Simulation summary

We ran r²SCAN on the (100) Ga₃Ni₂₀B₆ surface (space group Fm3̄m, cubic) (spin polarization neglected) and found that its specific surface energy is 2.47 J/m^2.
When ZrCa₆O₈ (space group Cmc2₁, orthorhombic) is calculated with r²SCAN, the bulk modulus K is 96 GPa.